Simulation summary

| compound | case | functional | remark | result |
|---|---|---|---|---|
| the gas-phase reaction AlH2(dmap) → AlH2(CH3NCH2CH(CH3)O) + CH3 | dmap: 1-dimethylamino-2-propoxide | optB88-vdW//PBE0-D3(BJ) | not checked against measurements | ΔrH(298 K) 296.2 kJ mol⁻¹ |
| the gas-phase reaction SbH2(OiPr) → SbH + iPrOH | - | CCSD(T)//PBE0-D3(BJ) | not checked against measurements | ΔH_rxn at 298 K 91.5 kJ mol⁻¹ |
| gas-phase reaction Si(NHtBu)(NMe2)3 → Si(NH2)(NMe2)3 + Me2C=CH2 | - | PBE0-D3(BJ) | not checked against measurements | ΔH_rxn at 298 K 67.7 kJ mol⁻¹; ΔS_rxn at 298 K and 1 bar 202 J/(mol K) |
| the gas-phase reaction Ni(dmap)2 + HF → NiF(dmap) + Hdmap | dmap: 1-dimethylamino-2-propoxo | ωB97M(2)//PBE0-D3(BJ) | not checked against measurements; far from the other functionals; a ground state's spin is unsure | ΔH_rxn at 298 K 113.0 kJ mol⁻¹ |
| insertion reaction GeH4 + GeH2 → GeH3GeH3 in the gas phase | - | r²SCAN-D4//ωB97X-D3(BJ) | - | ΔrH(298 K) -205.0 kJ mol⁻¹ |
| gas-phase reaction Si2Cl6 + HF → SiFCl3 + SiHCl3 | - | ωB97M-V//PBE0-D3(BJ) | not checked against measurements | ΔH_rxn at 298 K -144.7 kJ mol⁻¹; ΔG (298 K, 1 bar) -153 kJ mol⁻¹; ΔG (500 K, 1 bar) -161 kJ mol⁻¹; ΔG (700 K, 1 bar) -169 kJ mol⁻¹ |
| gas-phase formation of IrCl(CO)3 and SiH2ClCH2CHCH2 from Ir(CH2CHCH2)(CO)3 and SiH2Cl2 via ligand exchange | - | ωB97M-V//ωB97X-D3(BJ) | not checked against measurements | ΔrH(298 K) 28.1 kJ mol⁻¹; reaction free energy ΔG at 100 °C and 1 bar 16.9 kJ mol⁻¹; reaction free energy ΔG at 200 °C and 1 bar 14.4 kJ mol⁻¹; reaction free energy ΔG at 300 °C and 1 bar 12.0 kJ mol⁻¹; reaction free energy ΔG at 400 °C and 1 bar 9.7 kJ mol⁻¹ |
| abstraction reaction AlH(CH3)2 + NH2 → AlH(CH2)(CH3) + NH3 in the gas phase | - | PBE0-D3(BJ)//ωB97X-D3(BJ) | - | ΔrH(298 K) -35.8 kJ mol⁻¹ |